SiC (P6_3mc), hydrogen interstitial at the 90-degree C-core basal-plane Shockley partial, 4H polytype, Burgers vector 1/3⟨1-100⟩, line along ⟨11-20⟩, glide plane (0001), core structure: glide set, with the double-period reconstruction, one defect per 12.3 Å of line
functional: r2SCAN
remark: not checked against measurements
transition level above the bulk valence band (0/-1, at the core): 1.69 eV
transition level above the bulk valence band (+1/-1, in the bulk): 1.35 eV

Ge–H bond rupture by F⁻(aq) in the Ge model cluster Ge(GeH3)3–H, 3 further explicit waters, etchant at 1 mol/L, direct path with no adduct
functional: ωB97M-V/C-PCM//B3LYP-D4
remark: this method missed its lab check; ωB97M-V's barriers for Ge and SiGe are far above those from measured etch rates
Gibbs energy barrier at 25 °C (largest rise from the reactants or any minimum reached first): 177.0 kJ/mol
log10 of the Eyring rate per bond in s⁻¹ (25 °C, 1 mol/L of etchant): -18.2

fluorine substituting for oxygen in amorphous indium gallium zinc oxide (In:Ga:Zn = 1:3:2)
functional: HSE06 (relaxed in HSE06)
remark: a learned potential made the glass; not checked against measurements
standard deviation over sites of the reaction energy of filling the O vacancy (from ½F2, charge 0 when empty and +1 when filled, Fermi level at the conduction band minimum): 0.30 eV
standard deviation over sites of the reaction energy of filling the O vacancy (from ½F2, charge +2 when empty and +1 when filled, Fermi level at the conduction band minimum): 0.68 eV

wurtzite AlN with O on 12.5% of the anion sites and compensating vacancies on 4.17% of the cation sites, stress-free, Al46N42O6 cell, uniform polarization reversal through the layered hexagonal structure
functional: LDA
spontaneous polarization (half the charge switched along c): 127.7 μC/cm²

BCl3/GaN(10-10) adsorption system with a bare substrate, coverage 1.01 per nm², reacted: split into BCl2 (on N) and Cl (on Ga), 1 B-Cl bond opened
functional: r²SCAN+rVV10
remark: not checked against measurements; other products may be lower
reactive adsorption energy from the gas (negative if exothermic): -3.29 eV

gas-phase dissociative electron attachment e⁻ + SiMe(OMe) → SiMe⁻ + OCH3
functional: PBE0-D3(BJ)//ωB97X-D3(BJ)
remark: not checked against measurements
thermochemical threshold energy at 0 K: 3.57 eV

amorphous indium gallium zinc oxide with an atomic ratio of In:Ga:Zn = 1:1:4, O atom (bonded to 2 In and 1 Zn; to 2 In and 2 Zn without the defect; 2.97 Å from the defect) at interstitial H (charge +1; as a hydroxyl; nearest metals Zn at 2.3 Å, Ga at 2.5 Å, Zn at 2.5 Å, In at 2.6 Å and Zn at 2.9 Å)
functional: HSE06 on r²SCAN geometries
remark: such values missed their lab check; a learned potential made the glass; includes a lasting rearrangement of the glass
quadrupole coupling C_Q of ¹⁷O: -3.20 MHz

freestanding (100)-oriented film of θ-phase Al2O3 (C2/m, 6 cation layers thick), indexed on a 11.8 × 2.9 × 5.6 Å cell, 2×1 cell, with 1 × (O added as a peroxide) on each face per 33 Å² cell
functional: one-shot HSE06 on r²SCAN+rVV10 orbitals and geometries
remark: this method missed its lab check; the k-mesh can miss a band edge
ionisation energy (from the bulk band edge, mean of both faces): 8.22 eV

gas-phase reaction Cr(iPr-amd)3 + H2O → Cr(OH)(iPr-amd)2 + HiPr-amd, iPr-amd: N,N'-diisopropylacetamidinato
functional: r²SCAN-D4//PBE0-D3(BJ)
remark: not checked against measurements; the saddle lies below the separated products; the barrier from the reactants' complex may be much higher
activation enthalpy at 298 K (one step, from separated reactants): 52.6 kJ/mol

monoclinic HfO2, space group P21/c, with Ce substituted on 6.25% of the cation sublattice, clamped to the polar phase's (001) plane at +1% biaxial strain, in its own lowest orientation, one quasi-random Hf30Ce2O64 cell
functional: PBEsol
remark: not checked against measurements
shortest edge of the pseudocubic cell: 5.096 Å
middle edge of the pseudocubic cell: 5.243 Å
longest edge of the pseudocubic cell: 5.300 Å

amorphous indium gallium zinc oxide with an atomic ratio of In:Ga:Zn = 2:1:1, O atom (bonded to 1 In, 1 Ga and 2 Zn; 3.53 Å from the defect) at interstitial H (charge +1; as a hydroxyl; nearest metals Ga at 2.3 Å, In at 2.4 Å, Ga at 2.5 Å, Ga at 2.8 Å and In at 3.0 Å)
functional: r2SCAN
remark: such values missed their lab check; a learned potential made the glass
quadrupole coupling C_Q of ¹⁷O: 3.17 MHz
field-gradient asymmetry η: 0.36

InGaZnO4 (P2/m), complex formed by aluminum at the zinc position and nitrogen at the oxygen position (AlZn–NO), Ga and Zn ordered in rows, charge 0, on the O site with 2 Ga at 1.89 to 1.90 Å and 2 Zn at 1.99 to 2.34 Å, atom: Ga with 1 N at 1.89 Å and 3 O at 1.89 to 1.90 Å, 1.9 Å from the defect
functional: r²SCAN ΔSCF
remark: such values missed their lab check, which had only other elements
core-level Ga 2p binding-energy shift (relative to the perfect crystal): -0.30 eV
initial-state part of the Ga 2p shift (relative to the perfect crystal): -0.16 eV
final-state (screening) part of the Ga 2p shift (relative to the perfect crystal): -0.14 eV